Computed values

With r2SCAN+rVV10, we obtain for C₂₀H₁₉ClN₂O in P1, triclinic an electron DOS effective mass of 9.8 m_0, an effective DOS Nc (T = 300 K) of 7.7e+20 cm^-3, a ΔE to next CB of 0.95 eV, a mh* of 20 m_0, a hole density-of-states effective mass of 12 m_0 and a VB effective density of states at 300 K of 1e+21 cm^-3.
Calculations on ordered Cd₀.₅Zn₀.₅Se in R3m, rhombohedral with r2SCAN+rVV10 yield an electron DOS effective mass of 0.11 m_0, an effective DOS Nc (T = 300 K) of 9.2e+17 cm^-3, a ΔE to next CB of 1.67 eV, a mh* of 0.64 m_0, a hole density-of-states effective mass of 1.5 m_0 and a VB effective density of states at 300 K of 4.6e+19 cm^-3.
Calculations on cadmium orthoborate in P1̄, triclinic with r2SCAN yield an electron DOS effective mass of 0.39 m_0, an effective DOS Nc (T = 300 K) of 6.2e+18 cm^-3, a ΔE to next CB of 3.08 eV, a mh* of 3.3 m_0, a hole density-of-states effective mass of 5.2 m_0 and a VB effective density of states at 300 K of 3e+20 cm^-3.
With r2SCAN+rVV10, we obtain for Cs₂GeI₂Br₂ in I4/mmm, tetragonal an electron DOS effective mass of 1.1 m_0, an effective DOS Nc (T = 300 K) of 2.9e+19 cm^-3, a ΔE to next CB of 0.00 eV, a mh* of 0.12 m_0, a hole density-of-states effective mass of 0.50 m_0 and a VB effective density of states at 300 K of 8.8e+18 cm^-3.
Calculations on Ca₃Cr₂(SeO₃)₆ in R3̄c, rhombohedral with r2SCAN+U yield an electron DOS effective mass of 7.2 m_0, an effective DOS Nc (T = 300 K) of 4.9e+20 cm^-3, an energy offset of the next same-spin conduction band of 0.00 eV, an absolute energy difference between the majority- and minority-spin conduction band edges of 0.51 eV, a mh* of 6.6 m_0 and a hole density-of-states effective mass of 5.4 m_0.
With r2SCAN+rVV10, we obtain for KAlTe₂ in C2/c, monoclinic an electron DOS effective mass of 0.72 m_0, an effective DOS Nc (T = 300 K) of 1.5e+19 cm^-3, a ΔE to next CB of 0.00 eV, a mh* of 1.3 m_0, a hole density-of-states effective mass of 2.5 m_0 and a VB effective density of states at 300 K of 1e+20 cm^-3.
Calculations on SrRhF₆ in Fm3̄m, cubic with r2SCAN yield an electron DOS effective mass of 31 m_0, an effective DOS Nc (T = 300 K) of 4.3e+21 cm^-3, an energy offset of the next same-spin conduction band of 2.15 eV, a mh* of 11 m_0, a hole density-of-states effective mass of 10 m_0 and a VB effective density of states at 300 K of 8.3e+20 cm^-3.
Calculations on RaB₁₂H₁₂ in P31c, trigonal with r2SCAN yield an electron DOS effective mass of 0.58 m_0, an effective DOS Nc (T = 300 K) of 1.1e+19 cm^-3, a ΔE to next CB of 0.54 eV, a mh* of 15 m_0, a hole density-of-states effective mass of 20 m_0 and a VB effective density of states at 300 K of 2.2e+21 cm^-3.
Calculations on Na₃MnNp₂Se₆ in C2/m, monoclinic with r2SCAN+rVV10 yield an electron DOS effective mass of 10 m_0, an effective DOS Nc (T = 300 K) of 8.1e+20 cm^-3, an energy offset of the next same-spin conduction band of 0.01 eV, an absolute energy difference between the majority- and minority-spin conduction band edges of 0.81 eV, a mh* of 2.6 m_0 and a hole density-of-states effective mass of 2.9 m_0.
With r2SCAN, we obtain for Cs₂LiRuH₆ in P3̄m1, trigonal an electron DOS effective mass of 4.5 m_0, an effective DOS Nc (T = 300 K) of 2.4e+20 cm^-3, an energy offset of the next same-spin conduction band of 2.12 eV, an absolute energy difference between the majority- and minority-spin conduction band edges of 1.97 eV, a mh* of 16 m_0 and a hole density-of-states effective mass of 8.5 m_0.
With r2SCAN+U, we obtain for Ba₂FeUO₆ in Fm3̄m, cubic an electron DOS effective mass of 8.6 m_0, an effective DOS Nc (T = 300 K) of 6.4e+20 cm^-3, an energy offset of the next same-spin conduction band of 0.00 eV, an absolute energy difference between the majority- and minority-spin conduction band edges of 1.03 eV, a hole density-of-states effective mass of 34 m_0 and a VB effective density of states at 300 K of 4.9e+21 cm^-3.
With r2SCAN+rVV10, we obtain for C₁₁H₁₃N₅O₄S in P1̄, triclinic an electron DOS effective mass of 9.2 m_0, an effective DOS Nc (T = 300 K) of 7e+20 cm^-3, a ΔE to next CB of 0.02 eV, a mh* of 10 m_0, a hole density-of-states effective mass of 7.7 m_0 and a VB effective density of states at 300 K of 5.4e+20 cm^-3.
With r2SCAN+rVV10, we obtain for NaLiHgTe₂ in C2/m, monoclinic an electron DOS effective mass of 0.25 m_0, an effective DOS Nc (T = 300 K) of 3.2e+18 cm^-3, a ΔE to next CB of 0.86 eV, a mh* of 0.44 m_0, a hole density-of-states effective mass of 0.81 m_0 and a VB effective density of states at 300 K of 1.8e+19 cm^-3.
With r2SCAN, we obtain for Nb₂Ni₃S₈ in Pbam, orthorhombic an electron DOS effective mass of 2.0 m_0, an effective DOS Nc (T = 300 K) of 7.1e+19 cm^-3, a ΔE to next CB of 0.00 eV, a mh* of 2.7 m_0, a hole density-of-states effective mass of 4.9 m_0 and a VB effective density of states at 300 K of 2.8e+20 cm^-3.
With r2SCAN+rVV10, we obtain for Cs₂Cu₂PaSe₄ in C2/m, monoclinic an electron DOS effective mass of 1.7 m_0, an effective DOS Nc (T = 300 K) of 5.4e+19 cm^-3, an energy offset of the next same-spin conduction band of 0.26 eV, a hole density-of-states effective mass of 21 m_0, a VB effective density of states at 300 K of 2.3e+21 cm^-3 and a spacing between the uppermost valence band and the next one of like spin of 0.56 eV.
Calculations on FrTl4Cl5 in Immm with r2SCAN+rVV10 yield an electron DOS effective mass of 0.76 m_0, an effective DOS Nc (T = 300 K) of 1.7e+19 cm^-3, a ΔE to next CB of 0.17 eV, a mh* of 0.91 m_0, a hole density-of-states effective mass of 1.4 m_0 and a VB effective density of states at 300 K of 4.2e+19 cm^-3.
Calculations on YAlSe₃ in Cm, monoclinic with r2SCAN+rVV10 yield an electron DOS effective mass of 0.82 m_0, an effective DOS Nc (T = 300 K) of 1.9e+19 cm^-3, a ΔE to next CB of 0.91 eV, a mh* of 1.2 m_0, a hole density-of-states effective mass of 1.8 m_0 and a VB effective density of states at 300 K of 6e+19 cm^-3.
Calculations on Ni₂Ge₃O₈ in C2/m, monoclinic with r2SCAN+U yield an electron DOS effective mass of 0.40 m_0, an effective DOS Nc (T = 300 K) of 6.3e+18 cm^-3, an energy offset of the next same-spin conduction band of 0.52 eV, a mh* of 4.1 m_0, a hole density-of-states effective mass of 10 m_0 and a VB effective density of states at 300 K of 8.3e+20 cm^-3.
Calculations on NaMg₂RuH₇ in P6₃/mmc, hexagonal with r2SCAN yield an electron DOS effective mass of 1.8 m_0, an effective DOS Nc (T = 300 K) of 6.1e+19 cm^-3, a ΔE to next CB of 0.31 eV, a mh* of 18 m_0, a hole density-of-states effective mass of 28 m_0 and a VB effective density of states at 300 K of 3.7e+21 cm^-3.
Calculations on Rb2CuZnF6 in I4/mmm with r2SCAN yield an electron DOS effective mass of 18 m_0, an effective DOS Nc (T = 300 K) of 1.9e+21 cm^-3, an energy offset of the next same-spin conduction band of 2.68 eV, a mh* of 2.7 m_0, a hole density-of-states effective mass of 2.9 m_0 and a VB effective density of states at 300 K of 1.3e+20 cm^-3.
Calculations on LaBiGeO₅ in Pbca, orthorhombic with r2SCAN yield an electron DOS effective mass of 0.58 m_0, an effective DOS Nc (T = 300 K) of 1.1e+19 cm^-3, a ΔE to next CB of 0.29 eV, a mh* of 17 m_0, a hole density-of-states effective mass of 19 m_0 and a VB effective density of states at 300 K of 2.1e+21 cm^-3.
Calculations on Mg₂InAlF₈ in C2/m, monoclinic with r2SCAN yield an electron DOS effective mass of 1.7 m_0, an effective DOS Nc (T = 300 K) of 5.5e+19 cm^-3, a ΔE to next CB of 1.09 eV, a mh* of 1.9 m_0, a hole density-of-states effective mass of 3.8 m_0 and a VB effective density of states at 300 K of 1.9e+20 cm^-3.
With r2SCAN, we obtain for Cs₃TlNp₂O₉ in P3̄m1, trigonal an electron DOS effective mass of 33 m_0, an effective DOS Nc (T = 300 K) of 4.7e+21 cm^-3, a ΔE to next CB of 0.00 eV, a mh* of 1.5 m_0, a hole density-of-states effective mass of 1.4 m_0 and a VB effective density of states at 300 K of 4.1e+19 cm^-3.
Calculations on calcium thiosilicate in Fddd, orthorhombic with r2SCAN yield an electron DOS effective mass of 0.91 m_0, an effective DOS Nc (T = 300 K) of 2.2e+19 cm^-3, a ΔE to next CB of 0.09 eV, a mh* of 0.96 m_0, a hole density-of-states effective mass of 1.4 m_0 and a VB effective density of states at 300 K of 4.3e+19 cm^-3.
Calculations on C₁₀H₇ClN₄ in P1̄, triclinic with r2SCAN+rVV10 yield an electron DOS effective mass of 7.9 m_0, an effective DOS Nc (T = 300 K) of 5.6e+20 cm^-3, a ΔE to next CB of 0.03 eV, a mh* of 11 m_0, a hole density-of-states effective mass of 12 m_0 and a VB effective density of states at 300 K of 1.1e+21 cm^-3.
With r2SCAN, we obtain for Dy₂Hf₂Mo₇O₂₈ in C2/c, monoclinic an electron DOS effective mass of 7.2 m_0, an effective DOS Nc (T = 300 K) of 4.8e+20 cm^-3, a ΔE to next CB of 0.00 eV, a mh* of 15 m_0, a hole density-of-states effective mass of 9.6 m_0 and a VB effective density of states at 300 K of 7.4e+20 cm^-3.
With r2SCAN+U, we obtain for BaNiReO₆ in C2, monoclinic an electron DOS effective mass of 2.1 m_0, an effective DOS Nc (T = 300 K) of 7.5e+19 cm^-3, an energy offset of the next same-spin conduction band of 1.12 eV, an absolute energy difference between the majority- and minority-spin conduction band edges of 0.82 eV, a mh* of 4.7 m_0 and a hole density-of-states effective mass of 3.8 m_0.
With r2SCAN+rVV10, we obtain for C₁₆H₂₈N₂NiO₈ in P1̄, triclinic an electron DOS effective mass of 16 m_0, an effective DOS Nc (T = 300 K) of 1.6e+21 cm^-3, an energy offset of the next same-spin conduction band of 1.18 eV, an absolute energy difference between the majority- and minority-spin conduction band edges of 2.52 eV, a mh* of 18 m_0 and a hole density-of-states effective mass of 7.0 m_0.
Calculations on MgV₃O(PO₄)₃ in P2₁, monoclinic with r2SCAN+U yield an electron DOS effective mass of 5.7 m_0, an effective DOS Nc (T = 300 K) of 3.4e+20 cm^-3, an energy offset of the next same-spin conduction band of 0.25 eV, an absolute energy difference between the majority- and minority-spin conduction band edges of 1.57 eV, a mh* of 13 m_0 and a hole density-of-states effective mass of 6.3 m_0.
With r2SCAN+rVV10, we obtain for C₈H₁₄N₄NiO₈ in C2/c, monoclinic an electron DOS effective mass of 3.1 m_0, an effective DOS Nc (T = 300 K) of 1.4e+20 cm^-3, an energy offset of the next same-spin conduction band of 0.00 eV, an absolute energy difference between the majority- and minority-spin conduction band edges of 0.10 eV, a mh* of 12 m_0 and a hole density-of-states effective mass of 6.1 m_0.
With r2SCAN+U, we obtain for VP4O12 in C2/c an electron DOS effective mass of 14 m_0, an effective DOS Nc (T = 300 K) of 1.3e+21 cm^-3, an energy offset of the next same-spin conduction band of 0.11 eV, a mh* of 47 m_0, a hole density-of-states effective mass of 21 m_0 and a VB effective density of states at 300 K of 2.4e+21 cm^-3.
Calculations on Na3MnH8 in I-42m with r2SCAN yield an electron DOS effective mass of 1.1 m_0, an effective DOS Nc (T = 300 K) of 3e+19 cm^-3, a ΔE to next CB of 2.02 eV, a mh* of 7.6 m_0, a hole density-of-states effective mass of 15 m_0 and a VB effective density of states at 300 K of 1.5e+21 cm^-3.